{"formula": "hafnium manganese silicide (HfMn2Si2)", "sg": "Pbcm, No. 57", "xc": "r²SCAN", "formation energy from the elements [eV per atom]": -0.5}
{"formula": "CuAuI4", "sg": "C2/c", "xc": "HSE", "formation energy from the elements [eV per atom]": -0.2}
{"formula": "magnesium titanium molybdenum oxide (MgTiMo2O6)", "sg": "Imm2, No. 44", "xc": "r²SCAN", "formation energy from the elements [eV per atom]": -2.3}
{"formula": "NaLuCr2O8", "sg": "I-4m2", "xc": "r²SCAN", "formation energy from the elements [eV per atom]": -2.4}
{"formula": "SbF3", "sg": "P213", "xc": "r²SCAN+D4", "formation energy from the elements [eV per atom]": -2.4, "measured": "SbF3 (Ama2): formation enthalpy = -907 kJ/mol, or -2.35 eV/atom"}
{"formula": "rubidium copper chromium fluoride (RbCuCrF6)", "sg": "Pnma, No. 62", "xc": "r²SCAN+rVV10", "formation energy from the elements [eV per atom]": -2.8}
{"formula": "La-Pd-Bi compound La3Pd3Bi4", "sg": "I-43d, No. 220", "xc": "r²SCAN", "formation energy from the elements [eV per atom]": -1.0}
{"formula": "iron oxide (FeO2)", "sg": "P2/c, No. 13", "xc": "r²SCAN+U", "formation energy from the elements [eV per atom]": -1.2}
{"formula": "KNiCrF6", "sg": "P-31c", "xc": "r²SCAN+U+rVV10", "formation energy from the elements [eV per atom]": -2.8}
{"formula": "cesium molybdenum selenide (Cs3Mo6Se7)", "sg": "Amm2, No. 38", "xc": "r²SCAN", "formation energy from the elements [eV per atom]": -0.8}
{"formula": "CsMgScTeSe2", "sg": "Cmcm, No. 63", "xc": "r²SCAN+rVV10", "formation energy from the elements [eV per atom]": -1.6}
{"formula": "Ni2HfGa", "sg": "Fm-3m", "xc": "GGA-PBE", "formation energy from the elements [eV per atom]": -0.5}
{"formula": "MgCo2Ga5", "sg": "Pnnm", "xc": "GGA-PBE", "formation energy from the elements [eV per atom]": -0.3}
{"formula": "Ta-Re-Ru compound Ta4ReRu3", "sg": "Im-3m, No. 229", "xc": "GGA-PBE", "formation energy from the elements [eV per atom]": -0.3}
{"formula": "LaPt2Be2", "sg": "Fddd", "xc": "r²SCAN", "formation energy from the elements [eV per atom]": -0.9}
{"formula": "lutetium tungsten boride (LuW5B4)", "sg": "Pmmn, No. 59", "case": "no spin", "xc": "r²SCAN", "formation energy from the elements [eV per atom]": -0.4}
{"formula": "lanthanum vanadium nitride (La5V4N10)", "sg": "I4/mmm, No. 139", "xc": "GGA-PBE", "formation energy from the elements [eV per atom]": -1.2}
{"formula": "Ni-Pd-Al compound NiPd8Al", "sg": "Cmmm, No. 65", "xc": "GGA-PBE", "formation energy from the elements [eV per atom]": -0.3}
{"formula": "BaYCuFeO5", "sg": "P4mm, No. 99", "xc": "r²SCAN", "formation energy from the elements [eV per atom]": -2.4}
{"formula": "PbPd2O4", "sg": "I41/a", "xc": "GGA-PBE", "formation energy from the elements [eV per atom]": -0.7}
{"formula": "lanthanum magnesium nickel boride (LaMgNi4B4)", "sg": "C2, No. 5", "xc": "r²SCAN", "formation energy from the elements [eV per atom]": -0.4}
{"formula": "La-In compound La2In3", "sg": "P4/mbm, No. 127", "xc": "r²SCAN", "formation energy from the elements [eV per atom]": -0.6}
{"formula": "copper vanadium fluoride (CuVF8)", "sg": "P-1, No. 2", "xc": "r²SCAN+U", "formation energy from the elements [eV per atom]": -2.2}
{"formula": "Sr-Mg-Bi compound SrMgBi", "sg": "I4/mmm, No. 139", "case": "no spin", "xc": "r²SCAN", "formation energy from the elements [eV per atom]": -0.7}
{"formula": "TiTa2Be2", "sg": "P4/mbm", "xc": "r²SCAN", "formation energy from the elements [eV per atom]": -0.1}
{"formula": "titanium tungsten carbide (Ti2WC3)", "sg": "P-3m1, No. 164", "xc": "GGA-PBE", "formation energy from the elements [eV per atom]": -0.6}
{"formula": "calcium uranium oxide (CaUO4)", "sg": "R-3m, No. 166", "xc": "r²SCAN+rVV10", "formation energy from the elements [eV per atom]": -3.5, "measured": "formation enthalpy = -1998.3 kJ/mol, or -3.4518 eV/atom (298 K)"}
{"formula": "Sc2CoSi2", "sg": "C2/m", "xc": "GGA-PBE", "formation energy from the elements [eV per atom]": -0.8}
{"formula": "rubidium magnesium oxide (Rb2Mg2O3)", "sg": "I213, No. 199", "xc": "HSE", "formation energy from the elements [eV per atom]": -1.8}
{"formula": "cubic spinel ZnAl2S4", "xc": "GGA-PBE", "formation energy from the elements [eV per atom]": -1.0}
{"formula": "holmium iridium boride (HoIr3B)", "sg": "Pm-3m, No. 221", "xc": "GGA-PBE", "formation energy from the elements [eV per atom]": -0.7}
{"formula": "Y-Pd-Pt compound Y2PdPt5", "sg": "P4/mmm, No. 123", "xc": "GGA-PBE", "formation energy from the elements [eV per atom]": -1.0}